Computed values

crystal, space group, functional, result
calcium magnesium copper antimonide Ca3Mg2Cu2Sb4, "P-3m1, #164", r2SCAN+rVV10 and r2SCAN, mean longitudinal polar phonon 23 meV
ScNiAl2 intermetallic, "Cmcm, #63", r²SCAN, mean phonon frequency (Sc) 196 cm-1; mean phonon frequency (Ni) 192 cm-1; mean phonon frequency (Al) 280 cm-1
NiAsSe, "P213, #198", r²SCAN, plasma energy 3.6 eV; root mean square Fermi speed 0.40 ×10⁶ m/s; coupling weighted logarithmic mean phonon energy 19 meV; coupling weighted root mean square phonon energy 22 meV; lambda times mean square phonon energy 120 meV²; phonon energy below which half of lambda lies 19 meV
ordered BaTe0.75Se0.25, "Cmmm, #65", r2SCAN+rVV10 and r2SCAN, hole Frohlich coupling 2.17; hole polaron binding 40 meV; hole polaron mass 0.84 m_e; mean longitudinal polar phonon 18 meV